HSEsol gives cubic Mg2As2O7 in No. 227 a formation energy of -1.9 eV/atom.
r2SCAN+rVV10 predicts that tetragonal Ir3ThRbGe3 in No. 129 has a formation energy of -0.6 eV/atom.
r2SCAN+U gives monoclinic MoMnO4 in No. 12 a formation energy of -2.0 eV/atom. As measured, it has a formation enthalpy of -1192 kJ/mol (298 K).
r2SCAN+U gives tetragonal V11SrAs8O35 in No. 75 a formation energy of -2.1 eV/atom.